{"compound": "(201) TB in NiSi (MnP structure)", "method": "r2SCAN meta-GGA", "shortest Ni–Ni interatomic distance [Å]": 2.54, "nearest-neighbour Ni–Si spacing (minimum) [Å]": 2.20, "shortest Si–Si interatomic distance [Å]": 2.40}
{"compound": "NiAl", "space_group": "Pm-3m", "system": "in shear on (112) along [-1-11], other stresses relaxed", "method": "r2SCAN meta-GGA", "shortest Ni–Ni bond length at peak stress among bonds present in the unstrained crystal [Å]": 2.59, "largest separation of initially neighboring nickel atoms at the highest stress reached [Å]": 3.56, "shortest Al–Al bond length at peak stress among bonds present in the unstrained crystal [Å]": 2.59, "largest separation of initially neighboring aluminum atoms at the highest stress reached [Å]": 3.56, "smallest nickel–aluminum separation at maximum stress between atoms that were neighbours at zero strain [Å]": 2.48, "maximum Ni–Al bond length at peak stress (bonds as defined in the unstrained crystal) [Å]": 2.63}